Simulation summary

* C$_{18}$H$_{12}$As$_{4}$ in P$\bar{1}$, no. 2: HSE06+D3(BJ) (remark: doubtful: it includes the strain energy of another functional's geometry) formation enthalpy 0.28 eV atom⁻¹
* K$_{2}$AcBiTe$_{4}$ in P2/m, no. 10: LAK (remark: doubtful: it includes the strain energy of another functional's geometry) formation enthalpy -1.15 eV atom⁻¹
* BaHfP$_{2}$ in R$\bar{3}$m, no. 166: DFT (r2SCAN) formation enthalpy -1.32 eV atom⁻¹
* HfTaO$_{4}$ in C2/m, no. 12: DFT (PBEsol) formation enthalpy -3.07 eV atom⁻¹
* Y2Mg3Si2 in C2/m: DFT (r2SCAN) formation enthalpy -0.50 eV atom⁻¹
* Nb$_{2}$Se$_{5}$ in Pmma, no. 51: MACE-MPA-0 (machine-learned potential) formation enthalpy -0.38 eV atom⁻¹
* Nb$_{5}$CoRu$_{5}$Pt in Imm2, no. 44: r²SCAN+rVV10 formation enthalpy -0.27 eV atom⁻¹
* Au$_{4}$CuAg$_{4}$ in I$\bar{4}$2m, no. 121: MACE-MPA-0 (machine-learned potential) formation enthalpy 0.07 eV atom⁻¹
* LaAg$_{2}$AlPb in I4mm, no. 107, I4mm ordering, 100% unlike pairs: PET-MAD-S 1.6 (machine-learned potential) formation enthalpy -0.37 eV atom⁻¹
* Ga$_{3}$AsTe$_{3}$ in R3m, no. 160: DFT (r2SCAN) (remark: doubtful: it relaxed to a cell whose proportions differ from the given one's by over 8%) formation enthalpy 0.07 eV atom⁻¹
* La$_{3}$Ag$_{3}$Bi$_{4}$ in I$\bar{4}$3d, no. 220: hybrid DFT (HSE06) (remark: doubtful: it includes the strain energy of another functional's geometry) formation enthalpy -0.78 eV atom⁻¹
* SrMoF$_{6}$ in Fm$\bar{3}$m, no. 225: MS-B86bl formation enthalpy -2.89 eV atom⁻¹
* SrCF in C2/m: SCAN+rVV10 (remark: doubtful: it includes the strain energy of another functional's geometry) formation enthalpy -2.22 eV atom⁻¹
* MnPd2Co in I4/mmm: SevenNet-l3i5 (machine-learned potential) formation enthalpy -0.09 eV atom⁻¹
* SbIn$_{3}$O$_{6}$ in P2$_{1}$/m, no. 11: SevenNet-l3i5+D3(BJ) (machine-learned potential) formation enthalpy -1.47 eV atom⁻¹
* V$_{3}$Zn in Pm$\bar{3}$m, no. 221: DFT (r2SCAN) formation enthalpy 0.03 eV atom⁻¹
* Ca$_{2}$Pd$_{2}$InSn$_{3}$ in Cm, no. 8: DFT-LDA (remark: doubtful: it includes the strain energy of another functional's geometry) formation enthalpy -0.73 eV atom⁻¹
* Mn2CoGa in P4/mmm: RPA@PBEsol (remark: doubtful: it includes the strain energy of another functional's geometry) formation enthalpy -0.15 eV atom⁻¹
* AuSb$_{3}$O$_{6}$ in P2/m, no. 10: WC formation enthalpy -0.89 eV atom⁻¹
* PNO$_{2}$Cl$_{6}$ in C2/m, no. 12: mBEEF (remark: doubtful: it includes the strain energy of another functional's geometry) formation enthalpy -0.34 eV atom⁻¹
* rhombohedral ZnIn$_{2}$S$_{4}$: rev-vdW-DF2 formation enthalpy -0.67 eV atom⁻¹
* C$_{6}$HI$_{2}$N$_{3}$O$_{6}$ in C2, no. 5: r²SCAN+D3(BJ) (remark: doubtful: it includes the strain energy of another functional's geometry) formation enthalpy -0.01 eV atom⁻¹
* Zr3Hf5Si8 in Pm: WC formation enthalpy -0.94 eV atom⁻¹
* CoC$_{4}$N$_{2}$H$_{4}$Br$_{2}$ in Cmmm, no. 65: hybrid DFT (HSE06) (remark: doubtful: it includes the strain energy of another functional's geometry) formation enthalpy -0.27 eV atom⁻¹